DFT results

Crystal & Space group & System & Method & Result & experimental value \\
\hline
orthorhombic Cr$_{2}$OBr$_{2}$ & Fddd, no. 70 & - & r2SCAN+rVV10 & density 4.81 g/cm3; energy relative to competing phases 103 meV atom⁻¹; E$_{coh}$ 3.98 eV per atom & - \\
rhombohedral Re$_{2}$RuRh$_{2}$ & R3m, no. 160 & - & r²SCAN & mean atomic volume 14.1 Å³/atom & - \\
trigonal CaZn$_{2}$BiSb & P3m1, no. 156 & - & HSE06+D3 & mean atomic volume 25.0 Å³/atom & - \\
trigonal palladium(II) metaarsenate & P$\bar{3}$1m, no. 162 & - & r²SCAN & mean atomic volume 10.6 Å³/atom & - \\
C15 CaIr$_{2}$ & - & - & GGA-PBE & density 12.96 g/cm3; energy relative to competing phases 25 meV atom⁻¹; E$_{coh}$ 5.98 eV per atom; density of states at the Fermi energy 1.15 per eV per atom & - \\
BiVO4 & P6422 & - & GGA-PBE & formation energy from the elements -1.90 eV per atom & - \\
CoCrF6 & P-1 & start: HSE06 & G0W0 from HSE06 & HSE06+G0W0 band gap 3.89 eV; smallest direct QP gap between same-spin bands from one-shot GW on HSE06 3.92 eV; splitting between majority- and minority-spin conduction band edges in HSE06-based G0W0 3.98 eV; valence band edge spin splitting (HSE06+G0W0) 2.03 eV & - \\
Ba4Fe3CrO8 & P4/mmm & - & r²SCAN & maximum local moment m$_{max}$ 3.35 μ_B; magnetic polarization J 0.00 T; modulus of the electron spin polarization P(E$_{F}$) 83 %; min(E$_{non}$-FM) − E$_{FM}$ -80.1 meV per magnetic atom & - \\
orthorhombic HoNiAl$_{2}$ & Cmcm, no. 63 & - & r²SCAN & density 6.63 g/cm3; energy relative to competing phases -33 meV atom⁻¹; density of states at the Fermi energy 0.39 per eV per atom & - \\
hexagonal molybdenum mononitride & P$\bar{6}$m2, no. 187 & non-spin-polarized & r²SCAN & formation energy from the elements -0.48 eV per atom & MoN (phase not stated): formation enthalpy -70 kJ/mol \\
Li7Zn13 & R3 & no spin & r²SCAN & density 5.46 g/cm3; E$_{coh}$ 1.64 eV per atom; density of states at the Fermi energy 0.164 per eV per atom & - \\
cubic KTl$_{2}$MoF$_{6}$ & Fm$\bar{3}$m, no. 225 & - & r2SCAN+U & maximum local moment m$_{max}$ 1.73 μ_B; magnetic polarization J 0.19 T; min(E$_{non}$-FM) − E$_{FM}$ 0.0 meV per magnetic atom & - \\